DFT results

Within r²SCAN, an O atom (bonded to 4 In; 2.82 Å from the defect) at an O vacancy holding two H (charge 0; as two H on metals; the missing O was bonded to 3 In and 1 Zn; nearest metals In at 2.1 Å, In at 2.1 Å, In at 2.1 Å, In at 3.3 Å and In at 3.8 Å) in a-In–Ga–Zn–O with cation ratio In:Ga:Zn = 4:1:1 (remark: not checked against measurements; a learned potential made the glass; includes a lasting rearrangement of the glass; with the core hole its sign may differ) is found to have an initial-state O 1s core-level binding energy shift relative to the O average in the defect-free film of -0.36 eV and an initial-state O 1s core-level binding energy shift relative to the same atom in the defect-free structure of -0.04 eV. An O atom (bonded to 3 In and 1 Zn; 2.75 Å from the defect) at interstitial H (charge +1; as a hydroxyl; nearest metals Zn at 2.4 Å, In at 2.7 Å, In at 2.7 Å, Zn at 2.8 Å and In at 2.9 Å) in amorphous In-Zn oxide (In:Zn = 2:1) was studied in r²SCAN (remark: not checked against measurements; a learned potential made the glass; includes a lasting rearrangement of the glass; without the cell's charged background, about 0.2 eV higher per unit of positive charge; with the core hole its sign may differ), where its initial-state O 1s core-level binding energy shift relative to the O average in the defect-free film equals -0.08 eV and its initial-state O 1s core-level binding energy shift relative to the same atom in the defect-free structure equals 0.01 eV. Within r²SCAN, an O atom (bonded to 2 In, 1 Ga and 1 Zn; 3.11 Å from the defect) at an O vacancy holding two H (charge 0; as two H on metals; the missing O was bonded to 2 In, 1 Ga and 1 Zn; nearest metals Ga at 2.1 Å, In at 2.2 Å, Zn at 2.3 Å, In at 2.5 Å and Zn at 3.2 Å) in am-InGaZnO<sub>4</sub> (remark: not checked against measurements; a learned potential made the glass; with the core hole its sign may differ) is found to have an initial-state O 1s core-level binding energy shift relative to the O average in the defect-free film of -0.17 eV and an initial-state O 1s core-level binding energy shift relative to the same atom in the defect-free structure of 0.18 eV. Within r²SCAN, an O atom (bonded to 2 In and 1 Zn; 3.07 Å from the defect) at an O vacancy (charge +2; the missing O was bonded to 2 In and 1 Ga; nearest metals In at 2.2 Å, Ga at 2.7 Å, Zn at 2.7 Å, In at 2.7 Å and Zn at 3.0 Å) in a-In–Ga–Zn–O with cation ratio In:Ga:Zn = 2:1:1 (remark: not checked against measurements; a learned potential made the glass; without the cell's charged background, about 0.2 eV higher per unit of positive charge; with the core hole its sign may differ) is found to have an initial-state O 1s core-level binding energy shift relative to the O average in the defect-free film of -0.22 eV and an initial-state O 1s core-level binding energy shift relative to the same atom in the defect-free structure of 0.38 eV. Within r²SCAN, an O atom (neighbours Ga at 1.88 Å (which has 4 O), In at 2.14 Å (5 O), In at 2.40 Å (6 O)) in a-In–Ga–Zn–O with cation ratio In:Ga:Zn = 10:1:1 (non-defective cell, melt-quench realization 4) (remark: not checked against measurements; a learned potential made the glass) is found to have an initial-state O 1s core-level binding energy shift relative to the O average in the defect-free film of 0.11 eV. Within r²SCAN, an O atom (bonded to 1 In and 3 Zn; to 1 In and 4 Zn without the defect; 3.29 Å from the defect) at an O vacancy holding two H (charge 0; as two H on metals; the missing O was bonded to 1 In and 3 Zn; nearest metals Zn at 1.9 Å, Zn at 2.1 Å, Zn at 2.2 Å, In at 2.3 Å and Zn at 3.0 Å) in amorphous indium-zinc oxide (1:3 In:Zn) (remark: not checked against measurements; a learned potential made the glass; with the core hole its sign may differ) is found to have an initial-state O 1s core-level binding energy shift relative to the O average in the defect-free film of -0.48 eV and an initial-state O 1s core-level binding energy shift relative to the same atom in the defect-free structure of 0.01 eV. An O atom (bonded to 1 In and 3 Zn; to 2 In and 2 Zn without the defect; 3.75 Å from the defect) at interstitial H (charge +1; as a hydroxyl; nearest metals Zn at 2.2 Å, Ga at 2.5 Å, Ga at 2.8 Å, Zn at 2.8 Å and In at 3.0 Å) in amorphous In-Ga-Zn oxide (In:Ga:Zn = 3:1:2) was studied in r²SCAN (remark: not checked against measurements; a learned potential made the glass; without the cell's charged background, about 0.2 eV higher per unit of positive charge; with the core hole its sign may differ), where its initial-state O 1s core-level binding energy shift relative to the O average in the defect-free film equals 0.58 eV and its initial-state O 1s core-level binding energy shift relative to the same atom in the defect-free structure equals 0.33 eV. An O atom (neighbours Ga at 1.88 Å (which has 4 O), In at 2.09 Å (5 O), In at 2.18 Å (6 O)) in a-In–Ga–Zn–O with cation ratio In:Ga:Zn = 2:2:1 (non-defective cell, melt-quench realization 1) was studied in r²SCAN (remark: not checked against measurements; a learned potential made the glass), where its initial-state O 1s core-level binding energy shift relative to the O average in the defect-free film equals 0.24 eV. Within r²SCAN, an O atom (of a hydroxyl; neighbours Ga at 1.94 Å (which has 4 O), Zn at 2.06 Å (4 O); H at 0.972 Å; 0.97 Å from the defect) at interstitial H (charge +1; as a hydroxyl; nearest metals Ga at 2.4 Å, Zn at 2.7 Å, Zn at 2.8 Å, Zn at 2.9 Å and Ga at 3.0 Å) in amorphous In-Ga-Zn oxide (In:Ga:Zn = 3:1:1) (remark: not checked against measurements; a learned potential made the glass; without the cell's charged background, about 0.2 eV higher per unit of positive charge; with the core hole its sign may differ) is found to have an initial-state O 1s core-level binding energy shift relative to the O average in the defect-free film of 1.04 eV and an initial-state O 1s core-level binding energy shift relative to the same atom in the defect-free structure of 1.03 eV. Within r²SCAN, an O atom (bonded to 4 In; 2.87 Å from the defect) at interstitial H (charge +1; as a hydroxyl; nearest metals In at 2.6 Å, In at 2.8 Å, In at 2.9 Å, In at 3.2 Å and In at 3.3 Å) in am-In<sub>2</sub>O<sub>3</sub> (remark: not checked against measurements; a learned potential made the glass; without the cell's charged background, about 0.2 eV higher per unit of positive charge; with the core hole its sign may differ) is found to have an initial-state O 1s core-level binding energy shift relative to the O average in the defect-free film of 0.91 eV and an initial-state O 1s core-level binding energy shift relative to the same atom in the defect-free structure of 0.12 eV. An O atom (bonded to 1 In and 2 Ga; 3.74 Å from the defect) (the lower in shift of 2 such) at interstitial H (charge +1; as a hydroxyl; nearest metals Ga at 2.3 Å, Ga at 2.3 Å, Ga at 2.5 Å, Ga at 2.9 Å and In at 3.2 Å) in amorphous In-Ga oxide (In:Ga = 1:1) was studied in r²SCAN (remark: not checked against measurements; a learned potential made the glass; without the cell's charged background, about 0.2 eV higher per unit of positive charge; with the core hole its sign may differ), where its initial-state O 1s core-level binding energy shift relative to the O average in the defect-free film equals -0.04 eV and its initial-state O 1s core-level binding energy shift relative to the same atom in the defect-free structure equals 0.03 eV. An O atom (bonded to 2 In and 2 Zn; to 3 In without the defect; 2.44 Å from the defect) at an O vacancy holding two H (charge 0; as two H on metals; the missing O was bonded to 4 In; nearest metals In at 2.1 Å, In at 2.2 Å, In at 2.6 Å, In at 2.6 Å and In at 3.3 Å) in a-In–Ga–Zn–O with cation ratio In:Ga:Zn = 4:2:3 was studied in r²SCAN (remark: not checked against measurements; a learned potential made the glass; with the core hole its sign may differ), where its initial-state O 1s core-level binding energy shift relative to the O average in the defect-free film equals -0.16 eV and its initial-state O 1s core-level binding energy shift relative to the same atom in the defect-free structure equals 0.01 eV. An O atom (bonded to 3 In and 1 Ga; to 2 In and 1 Ga without the defect; 2.06 Å from the defect) at an O vacancy (charge +2; the missing O was bonded to 2 In and 2 Ga; nearest metals In at 2.2 Å, Ga at 2.4 Å, In at 2.5 Å, Ga at 2.6 Å and Ga at 3.4 Å) in amorphous indium-gallium oxide (3:1 In:Ga) was studied in r²SCAN (remark: not checked against measurements; a learned potential made the glass; includes a lasting rearrangement of the glass; without the cell's charged background, about 0.2 eV higher per unit of positive charge; with the core hole its sign may differ), where its initial-state O 1s core-level binding energy shift relative to the O average in the defect-free film equals 0.25 eV and its initial-state O 1s core-level binding energy shift relative to the same atom in the defect-free structure equals 0.82 eV. Within r²SCAN, an O atom (bonded to 1 Ga and 3 Zn; 3.75 Å from the defect) at interstitial H (charge -1; as H on metal; nearest metals Ga at 1.6 Å, Ga at 2.0 Å, Zn at 2.6 Å, Zn at 3.1 Å and In at 3.3 Å) in a-In–Ga–Zn–O with cation ratio In:Ga:Zn = 2:1:3 (remark: not checked against measurements; a learned potential made the glass; usually not the lowest form at this charge; without the cell's charged background, about 0.2 eV higher per unit of positive charge; with the core hole its sign may differ) is found to have an initial-state O 1s core-level binding energy shift relative to the O average in the defect-free film of 0.10 eV and an initial-state O 1s core-level binding energy shift relative to the same atom in the defect-free structure of -0.07 eV. An O atom (bonded to 3 Ga; 3.70 Å from the defect) at an O vacancy (charge +2; the missing O was bonded to 3 Ga; nearest metals Ga at 2.0 Å, Ga at 2.1 Å, Ga at 2.2 Å, Ga at 2.9 Å and Ga at 3.5 Å) in a-In–Ga–Zn–O with cation ratio In:Ga:Zn = 1:4:1 was studied in r²SCAN (remark: not checked against measurements; a learned potential made the glass; includes a lasting rearrangement of the glass; without the cell's charged background, about 0.2 eV higher per unit of positive charge; with the core hole its sign may differ), where its initial-state O 1s core-level binding energy shift relative to the O average in the defect-free film equals 0.13 eV and its initial-state O 1s core-level binding energy shift relative to the same atom in the defect-free structure equals -0.08 eV. Within r²SCAN, an O atom (bonded to 3 Ga; 3.01 Å from the defect) at an O vacancy holding two H (charge +2; as one H on metal and a hydroxyl; the missing O was bonded to 4 Ga; nearest metals Ga at 1.8 Å, Ga at 2.0 Å, Ga at 2.2 Å, Ga at 2.2 Å and Ga at 3.3 Å) in amorphous indium-gallium oxide (1:2 In:Ga) (remark: not checked against measurements; a learned potential made the glass; without the cell's charged background, about 0.2 eV higher per unit of positive charge; with the core hole its sign may differ) is found to have an initial-state O 1s core-level binding energy shift relative to the O average in the defect-free film of -0.19 eV and an initial-state O 1s core-level binding energy shift relative to the same atom in the defect-free structure of -0.02 eV. Within r²SCAN, an O atom (bonded to 1 In and 2 Ga; 2.95 Å from the defect) at interstitial H (charge +1; as a hydroxyl; nearest metals Zn at 2.4 Å, Zn at 2.5 Å, In at 2.6 Å, Zn at 2.7 Å and Zn at 3.0 Å) in a-In–Ga–Zn–O with cation ratio In:Ga:Zn = 1:3:2 (remark: not checked against measurements; a learned potential made the glass; without the cell's charged background, about 0.2 eV higher per unit of positive charge; with the core hole its sign may differ) is found to have an initial-state O 1s core-level binding energy shift relative to the O average in the defect-free film of 0.12 eV and an initial-state O 1s core-level binding energy shift relative to the same atom in the defect-free structure of -0.12 eV. An O atom (bonded to 2 In and 2 Zn; 2.63 Å from the defect) at interstitial H (charge -1; as H on metal; nearest metals Zn at 1.7 Å, In at 2.0 Å, In at 3.0 Å, Zn at 3.1 Å and In at 3.5 Å) in a-In–Ga–Zn–O with cation ratio In:Ga:Zn = 5:1:3 was studied in r²SCAN (remark: not checked against measurements; a learned potential made the glass; usually not the lowest form at this charge; without the cell's charged background, about 0.2 eV higher per unit of positive charge; with the core hole its sign may differ), where its initial-state O 1s core-level binding energy shift relative to the O average in the defect-free film equals -0.43 eV and its initial-state O 1s core-level binding energy shift relative to the same atom in the defect-free structure equals -0.11 eV. Within r²SCAN, an O atom (bonded to 1 In, 1 Ga and 1 Zn; 3.78 Å from the defect) at an O vacancy holding one H (charge +1; as H on metal; the missing O was bonded to 3 Ga; nearest metals Ga at 1.9 Å, Ga at 2.3 Å, Ga at 2.3 Å, Zn at 2.5 Å and Ga at 3.4 Å) in a-In–Ga–Zn–O with cation ratio In:Ga:Zn = 1:2:1 (remark: not checked against measurements; a learned potential made the glass; without the cell's charged background, about 0.2 eV higher per unit of positive charge; with the core hole its sign may differ) is found to have an initial-state O 1s core-level binding energy shift relative to the O average in the defect-free film of 0.10 eV and an initial-state O 1s core-level binding energy shift relative to the same atom in the defect-free structure of 0.07 eV. Within r²SCAN, an O atom (bonded to 1 Ga and 2 Zn; to 1 Ga and 3 Zn without the defect; 2.65 Å from the defect) at an O vacancy holding one H (charge -1; as H on metal; the missing O was bonded to 1 In, 1 Ga and 2 Zn; nearest metals Zn at 1.6 Å, In at 1.6 Å, Zn at 2.1 Å, Zn at 2.4 Å and Ga at 2.9 Å) in a-In–Ga–Zn–O with cation ratio In:Ga:Zn = 1:1:4 (remark: not checked against measurements; a learned potential made the glass; it may ionize in a larger cell; metals trap two of the electrons, and in HSE06 such forms are almost never as stable as charge +1; without the cell's charged background, about 0.2 eV higher per unit of positive charge; with the core hole its sign may differ) is found to have an initial-state O 1s core-level binding energy shift relative to the O average in the defect-free film of -0.24 eV and an initial-state O 1s core-level binding energy shift relative to the same atom in the defect-free structure of 0.01 eV. An O atom (bonded to 1 In, 1 Ga and 2 Zn; to 1 In, 1 Ga and 1 Zn without the defect; 3.56 Å from the defect) at interstitial H (charge -1; as a hydroxyl; nearest metals Zn at 2.4 Å, Zn at 2.5 Å, Zn at 2.6 Å, In at 2.8 Å and Zn at 3.1 Å) in a-In–Ga–Zn–O with cation ratio In:Ga:Zn = 1:1:2 was studied in r²SCAN (remark: not checked against measurements; a learned potential made the glass; it may ionize in a larger cell; metals trap two of the electrons, and in HSE06 such forms are almost never as stable as charge +1; without the cell's charged background, about 0.2 eV higher per unit of positive charge; with the core hole its sign may differ), where its initial-state O 1s core-level binding energy shift relative to the O average in the defect-free film equals 0.01 eV and its initial-state O 1s core-level binding energy shift relative to the same atom in the defect-free structure equals 0.31 eV. Within r²SCAN, an O atom (bonded to 1 Ga and 2 Zn; to 2 Ga and 2 Zn without the defect; 2.83 Å from the defect) at interstitial H (charge -1; as a hydroxyl; nearest metals Zn at 2.3 Å, Zn at 2.4 Å, Ga at 2.6 Å, Ga at 2.6 Å and Ga at 2.9 Å) in amorphous gallium-zinc oxide (1:2 Ga:Zn) (remark: not checked against measurements; a learned potential made the glass; metals trap two of the electrons, and in HSE06 such forms are almost never as stable as charge +1; without the cell's charged background, about 0.2 eV higher per unit of positive charge; with the core hole its sign may differ) is found to have an initial-state O 1s core-level binding energy shift relative to the O average in the defect-free film of -0.42 eV and an initial-state O 1s core-level binding energy shift relative to the same atom in the defect-free structure of -0.42 eV. An O atom (bonded to 1 In and 3 Zn; 3.27 Å from the defect) at an O vacancy (charge +2; the missing O was bonded to 4 Zn; nearest metals Zn at 2.1 Å, Zn at 2.5 Å, Zn at 2.6 Å, Zn at 2.7 Å and Zn at 3.7 Å) in amorphous indium-zinc oxide (1:5 In:Zn) was studied in r²SCAN (remark: not checked against measurements; a learned potential made the glass; includes a lasting rearrangement of the glass; without the cell's charged background, about 0.2 eV higher per unit of positive charge; with the core hole its sign may differ), where its initial-state O 1s core-level binding energy shift relative to the O average in the defect-free film equals 0.36 eV and its initial-state O 1s core-level binding energy shift relative to the same atom in the defect-free structure equals 0.03 eV. An O atom (bonded to 2 In and 2 Zn; 2.94 Å from the defect) at an O vacancy holding one H (charge -1; as H on metal; the missing O was bonded to 3 In; nearest metals In at 1.9 Å, In at 2.2 Å, In at 2.4 Å, In at 2.5 Å and Ga at 3.6 Å) in a-In–Ga–Zn–O with cation ratio In:Ga:Zn = 5:1:6 was studied in r²SCAN (remark: not checked against measurements; a learned potential made the glass; it may ionize in a larger cell; metals trap two of the electrons, and in HSE06 such forms are almost never as stable as charge +1; includes a lasting rearrangement of the glass; without the cell's charged background, about 0.2 eV higher per unit of positive charge; with the core hole its sign may differ), where its initial-state O 1s core-level binding energy shift relative to the O average in the defect-free film equals -0.15 eV and its initial-state O 1s core-level binding energy shift relative to the same atom in the defect-free structure equals -0.17 eV.